First-principles data

| Crystal | Symmetry | System | Theory | Remark | Substitution energy E$_{sub}$ [eV] |
|---|---|---|---|---|---|
| PtPd$_{3}$Al$_{3}$Ge | R3, no. 146 | $\mathrm{Cu_{Pd}}$, 1/12 substitution | DFT (PBEsol) | - | 1.60 |
| SrTa2V2O11 | Cm | Re substituting for Ta (site 2 of 2), 1 in 4 | DFT (PBEsol) | - | 5.26 |
| MgZr$_{2}$In | P4/mmm, no. 123 | $\mathrm{Pb_{Mg}}$, 1/8 substitution | r2SCAN+SOC | doubtful: it includes the strain energy of another functional's geometry | -0.43 |
| pyrite-type PbO$_{2}$ | - | $\mathrm{Ga_{Pb}}$, 1/8 substitution | N12 | - | -0.41 |
| Ga4TeS3 | Cm | Se substituting for S (site 1 of 3), 1 in 12 | vdW-DF3-opt1 | doubtful: it includes the strain energy of another functional's geometry | 0.23 |
| MgZnSSe | Cm, no. 8 | $\mathrm{Li_{Zn}}$ (site 1 of 3), 1/9 substitution | PET-OMat-S (machine-learned potential) | - | -0.34 |
| Ni$_{3}$In$_{7}$ | Im$\bar{3}$m, no. 229 | $\mathrm{Pb_{In}}$ (4-fold site), 1/28 substitution | r2SCAN+rVV10+SOC | doubtful: it includes the strain energy of another functional's geometry | 0.48 |
| Ti$_{2}$GaN | P6$_{3}$/mmc, no. 194 | $\mathrm{Bi_{Ti}}$, 1/16 substitution | r2SCAN meta-GGA | - | 5.62 |
| CaIrO3-type MgSiO$_{3}$ | - | $\mathrm{Nb_{Mg}}$, 1/12 substitution | DFT (PBEsol) | - | 5.40 |
| ScHfMn$_{4}$ | F$\bar{4}$3m, no. 216 | $\mathrm{Fe_{Mn}}$, 1/16 substitution | PET-OMat-S (machine-learned potential) | - | -0.04 |
| La2Sc4Ge3O2 | I4/mmm | C substituting for O, 1 in 6 | DFT (PBEsol) | doubtful: it relaxed to a cell whose proportions differ from the given one's by over 8% | 5.67 |
| MgY$_{4}$Zn$_{2}$Al | R$\bar{3}$m, no. 166 | $\mathrm{Sc_{Y}}$ (14-fold site), 1/16 substitution | r2SCAN meta-GGA | - | 0.19 |